DFT results

Crystal & Case & Functional & Remark & Result \\
\hline
SiO$_2$(101) (α-cristobalite, 4.9 Cl/nm²) & etch step (*O)SiCl3 + HCl(g) → *OH + SiCl4(g) (HCl breaking the last Si-O back bond; once the site has reacted with 2 HCl), in-plane cell area of 1.63 nm² & transition-state theory on r2SCAN+rVV10 & this method missed its lab check on barriers & log10 of the rate of crossing the barrier in s⁻¹ (from the gas at 1 Torr, per free site, 25 °C) -19.4; log10 of the rate of crossing the barrier in s⁻¹ (from the gas at 1 Torr, per free site, 250 °C) -10.2; log10 of the rate of crossing the barrier in s⁻¹ (from the gas at 1 Torr, per free site, 600 °C) -5.3; log10 of the rate constant of crossing the barrier in s⁻¹ (from the adsorbed state, 25 °C) -13.7; log10 of the rate constant of crossing the barrier in s⁻¹ (from the adsorbed state, 250 °C) -3.4 \\
H-covered InN(0001) & reaction H2O(g) + H* → OH* + H2(g) (exchange with a surface group; the molecule's H atom bonds to the surface group's H atom, and the rest of the molecule stays on the surface) at a surface In atom, H on three top atoms in four, 1.30 nm² cell & transition-state theory on RPBE//r2SCAN+rVV10 & not checked against measurements & log10 of the rate of crossing the barrier in s⁻¹ (from the gas at 1 Torr, per free site, 550 °C) 2.3; log10 of the rate of crossing the barrier in s⁻¹ (from the gas at 1 Torr, per free site, 700 °C) 2.4; log10 of the rate constant of crossing the barrier in s⁻¹ (from the adsorbed state, 400 °C) 8.7; log10 of the rate constant of crossing the barrier in s⁻¹ (from the adsorbed state, 550 °C) 9.5; log10 of the rate constant of crossing the barrier in s⁻¹ (from the adsorbed state, 700 °C) 10.0 \\
β-phase Si$_3$N$_4$(0001) at coverages of 6.0 NH$_2$ nm⁻² and 6.0 NH nm⁻² & reaction Ta-N-H* + AlMe3 → Ta-N-AlMe2* + CH4 (next cycle's ligand exchange; following N-H* + TaCl5 → N-TaCl4* + HCl and then N-TaCl4* + NH3 → N-TaCl3(NH2)* + HCl and then N-TaCl3(NH2)* + NH3 → N-TaCl2(NH2)2* + HCl and then N-TaCl2(NH2)2* + NH3 → N-TaCl(NH2)3* + HCl and then N-TaCl(NH2)3* + NH3 → N-Ta(NH2)4* + HCl; the grafted Ta is bonded to one NH of the surface), simulation cell of area 1.50 nm² & transition-state theory on HSE06-D3(BJ)//r2SCAN+rVV10 with a ωB97M-V cluster correction & r2SCAN+rVV10 missed its lab check on barriers & log10 of the rate of crossing the barrier in s⁻¹ (from the gas at 1 Torr, per free site, 400 °C) 1.3; log10 of the rate constant of crossing the barrier in s⁻¹ (from an intermediate, 100 °C) -4.0; log10 of the rate constant of crossing the barrier in s⁻¹ (from an intermediate, 200 °C) -0.4; log10 of the rate constant of crossing the barrier in s⁻¹ (from an intermediate, 300 °C) 2.0; log10 of the rate constant of crossing the barrier in s⁻¹ (from an intermediate, 400 °C) 3.7 \\
H-terminated Ge(001)-(2×1) except at the reaction site & reaction SiH2Cl2(g) → SiH2Cl* + Cl* (dissociative adsorption; SiH2Cl goes to the Ge atom and Cl to the Sn atom) at neighbouring atoms of two dimers in one row (bare Ge and bare Sn), surface supercell of 2.56 nm² & transition-state theory on RPBE//r2SCAN+rVV10 & r2SCAN+rVV10 missed its lab check on barriers & log10 of the rate of crossing the barrier in s⁻¹ (from the gas at 1 Torr, per free site, 300 °C) -6.4; log10 of the rate of crossing the barrier in s⁻¹ (from the gas at 1 Torr, per free site, 400 °C) -5.2; log10 of the rate of crossing the barrier in s⁻¹ (from the gas at 1 Torr, per free site, 500 °C) -4.4 \\